Crystal, Space group, System, Functional, Remark, Result, expt.
rhombohedral SrRuZnH6, "R3m, #160", -, r²SCAN, -, mean electron mass 0.85 electron masses, -
Ba2Sr2Ti2Te3Se5, P1, -, PET-OMat-S (machine-learned potential), doubtful: the cell and its end members may not have kept one structure, energy of mixing from BaSrTiSe4 and BaSrTiTe4 in the P21/m structure 10.88 meV/atom, -
monoclinic CuAg2C3N3S3, "Cm, #8", (001) in-plane biaxial strain of +2.4%, GGA-PBEsol, -, lowest optical phonon at the zone centre (negative if imaginary) 40.18 cm⁻¹; mean electronic relative permittivity 4.073; long-wavelength refractive index (mean over directions) 2.018, -
SnPb4Se4Te, R3m, -, LDA, without LO-TO splitting, top optical phonon 153 cm⁻¹, -
monoclinic ordered Sc3Al0.5Ga0.5Si2, "C2/m, #12", (001) in-plane biaxial strain of +1.6%, r2SCAN+SOC, -, volume 19.2 Å³ per atom, -
trigonal Zn6SSe4Te, "P3m1, #156", -, r2SCAN0, -, calculated band gap 2.37 eV, -
Nb3WMo4, P4/mmm, -, HSE, -, bulk modulus 253 GPa, -
Ca3Sn, Pm-3m, -, r2SCAN+SOC, -, volume 31.2 Å³ per atom, -
In5As2Sb3, Imm2, -, B3PW91, -, calculated smallest direct gap 0.202 eV, "InAs0.4Sb0.6 (alloy, F-43m): optical gap = 0.1 eV (298 K, approximate composition of gap minimum; may be raised by Moss-Burstein shift, optical absorption)"
Zn7Se6Te, Imm2, -, r2SCAN+D3(BJ)-ATM, -, energy of formation -0.78 eV per atom, -
orthorhombic InGaTeS2, "Cmc21, #36", -, PBEsol+D3(BJ), -, energy of mixing from InGaTe3 and InGaS3 in the Cmc21 structure 1.345 meV/atom, -
monoclinic ordered Mg0.25Cd0.75S, "C2/m, #12", -, r2SCAN+SOC, -, calculated band gap 1.07 eV, -
trigonal Rb2NaRhI6, "P-3m1, #164", -, optB88-vdW, -, volume 40.8 Å³ per atom, -
trigonal KMgBiBr6, "P312, #149", -, r2SCAN0, -, calculated band gap 5.29 eV, -
cubic ZrZnGa, "F-43m, #216", fixed ZrCuGa cell, r²SCAN, -, resistivity at 300 K 72.4 μΩ cm, -
hexagonal BaCaOS, "P63mc, #186", -, GGA-PBEsol, -, mean electron mass 0.36 electron masses, -